DFT results

| compound | space group | functional | result |
|---|---|---|---|
| Li2WO4-IV | C2/c | HSE06 hybrid DFT | computed minimum direct energy gap 5.34 eV |
| YZrN2 | R-3m | r2SCAN meta-GGA | volume 13 A^3/atom |